DFT results

With r2SCAN, we obtain for SrAuIn₂ in P2₁/m a lightness in the CIE L*a*b* color space of 83, a CIELAB red-green coordinate a* of -1, a b* of 1 and a CIELAB chroma of 2.
With r2SCAN, we obtain for La₃YIr₈ in R3m a lightness in the CIE L*a*b* color space of 84, a CIELAB red-green coordinate a* of 3, a b* of 6 and a CIELAB chroma of 7.
Calculations on NbMo5 in C2/m with r2SCAN yield a lightness in the CIE L*a*b* color space of 82, a CIELAB red-green coordinate a* of 0.00, a b* of -1 and a CIELAB chroma of 1.
With r2SCAN, we obtain for Ca3Ni4In7 in C2/m a lightness in the CIE L*a*b* color space of 82, a CIELAB red-green coordinate a* of 0.00, a b* of 5 and a CIELAB chroma of 5.
With r2SCAN, we obtain for Ta₆W₅Ir in Immm a lightness in the CIE L*a*b* color space of 79, a CIELAB red-green coordinate a* of 2, a b* of 4 and a CIELAB chroma of 5.
Calculations on MgTaRhIr in F-43m with r2SCAN yield a lightness in the CIE L*a*b* color space of 72, a CIELAB red-green coordinate a* of 6, a b* of 3 and a CIELAB chroma of 7.
Calculations on Ta5Nb2W in Pbam with r2SCAN yield a lightness in the CIE L*a*b* color space of 81, a CIELAB red-green coordinate a* of 1, a b* of 5 and a CIELAB chroma of 5.
Calculations on La2CuAgAs2O2 in P-4m2 with r2SCAN yield a lightness in the CIE L*a*b* color space of 58, a CIELAB red-green coordinate a* of -1, a b* of -7 and a CIELAB chroma of 7.
With r2SCAN, we obtain for Ca₂Rh₃Ga in R-3m a lightness in the CIE L*a*b* color space of 84, a CIELAB red-green coordinate a* of -3, a b* of 5 and a CIELAB chroma of 6.
Calculations on ZrPd₃In₂ in P4/mmm with r2SCAN yield a lightness in the CIE L*a*b* color space of 79, a CIELAB red-green coordinate a* of 4, a b* of 11 and a CIELAB chroma of 12.
With r2SCAN, we obtain for Ba₂PdZn₄Ga₃ in P-4m2 a lightness in the CIE L*a*b* color space of 79, a CIELAB red-green coordinate a* of 4, a b* of 4 and a CIELAB chroma of 5.
Calculations on PaRuZn2 in P21/m with r2SCAN yield a lightness in the CIE L*a*b* color space of 78, a CIELAB red-green coordinate a* of 2, a b* of 3 and a CIELAB chroma of 3.
Calculations on Hf₃CoRu₂ in P4/mmm with r2SCAN yield a lightness in the CIE L*a*b* color space of 75, a CIELAB red-green coordinate a* of -1, a b* of 1 and a CIELAB chroma of 1.
Calculations on ScHf₆N₈ in Fm-3m with r2SCAN yield a lightness in the CIE L*a*b* color space of 51, a CIELAB red-green coordinate a* of 15, a b* of 19 and a CIELAB chroma of 24.
With r2SCAN+rVV10, we obtain for SiAs2Te4 in R-3m a lightness in the CIE L*a*b* color space of 90, a CIELAB red-green coordinate a* of -2, a b* of -3 and a CIELAB chroma of 4.
Calculations on Sr₂CuAu₃Zn₄ in P-4m2 with r2SCAN yield a lightness in the CIE L*a*b* color space of 87, a CIELAB red-green coordinate a* of 0.00, a b* of 1 and a CIELAB chroma of 1.